First-principles data

Q: What does r2SCAN+rVV10 give for the etch step (*Si)SiF3 + Br(g) → *Si• + SiBrF3(g) (Br• breaking the last Si-Si back bond; once the site has reacted with 2 F2) on (2×1) Si(100) with F on every dimer atom, one each (1.18 nm² surface cell)?
A: The Si-Br separation at the saddle point (bond formed in the reaction) is 2.80 Å, the Si···Si separation in the transition state, a bond that is broken is 2.38 Å and the lower bound on the imaginary frequency of the transition state is 178 cm^-1.